At the r²SCAN level, VSi4 (#21) shows a volume of 14.8 Å³ per atom.
According to r²SCAN, H_i in IrCo5Ta2 (#123) has a binding energy of one added H atom of 0.09 eV, a volume that one added H atom takes up of 1.2 Å³, a change of the cell's net moment with one H atom added of -0.98 μB and a net moment lost on adding one H atom of 0.98 μB.
At the r2SCANh level, OsZn16Si15N32 (#1) shows a calculated band gap of 2.13 eV.
According to r²SCAN, YNaCs2Br6 (#14) has a magnetic moment of 0.00 μB per atom.